1. Si₀.₅Ge₀.₅(100)-(2×1) with one H per dimer atom, after taking up 3.3 HF per nm², 1.23 nm² cell: r²SCAN+rVV10 (remark: a rebuilt layer, which a real surface needn't reach; from a provisional projection; one random arrangement of the alloy) mean ICOHP of the intact back bonds to Ge, Si before the modification (surface Si bonded to 1 H of the added atoms) -5.39 eV, mean ICOHP of the intact back bonds to Ge, Si after the modification (surface Si bonded to 1 H of the added atoms) -5.53 eV